Calculated properties

At the r2SCAN meta-GGA level, FeCrNb₂ (P4/mmm, no. 123) shows a bare Drude plasma energy of 5.65 eV, a minimum principal-axis bare plasma energy ħω_p,min of 5.59 eV, a lowest plasmon energy of 11.04 eV, a solar absorptance at zero transmittance of 38 %, a T_vis of a 10 nm film of 15 % and a bandwidth of hyperbolic dispersion of 0.00 eV.